We ran PBE+D3(BJ) on Li2HCl (space group P4/mmm) (remark: doubtful: it includes the strain energy of another functional's geometry) and found that its energy of mixing from LiCl and LiH in the Fm-3m structure is 148.7 meV/atom.